Simulation summary

| compound | space group | case | theory | remark | result | lab value |
|---|---|---|---|---|---|---|
| CaAlSiN3(100) slab | P21 | 4.9 Å thick film | PBEsol | - | CBM depth below vacuum 1.39 eV | - |
| SiC | R3m | nanosheet, 1 monolayer | HSE06 | - | theoretical band gap E_g 3.34 eV | bulk SiC (6H, P63mc): band gap 3.0 eV (300 K) |
| MnAl3 | - | (100) film, about 9 Å thick, with In for the outermost Al | PBEsol | - | electron work function 4.11 eV | - |
| Pd2Au5Zn | Pbam | Pt_{Au} defect (site 3 of 3), 1 out of 20 | r2SCAN+rVV10 | - | DOS within ~0.4 eV of E_F 0.292 states/eV per atom | - |
| Al8As3Sb5 | Pm | neutral V_{Al} defect (site 4 of 6), 64-atom cell, μ_i = μ_i(pure element) | r2SCAN | - | defect formation energy 3.27 eV | - |
| KLaO2 | P63/mmc | Sr_{K} defect, 1 out of 8 | MS1 | doubtful: it includes the strain energy of another functional's geometry | substitutional energy 0.61 eV | - |
| Sc3CP(110) slab | Cmcm | 6.6 Å thick film | HSE03 | - | DOS within ~0.2 eV of E_F 0.568 states/eV per atom | - |
| AuSn2Bi(11-20) slab | R3m | 4.3 Å thick film | r2SCAN | doubtful | DOS within ~0.2 eV of E_F 0.554 states/eV per atom | - |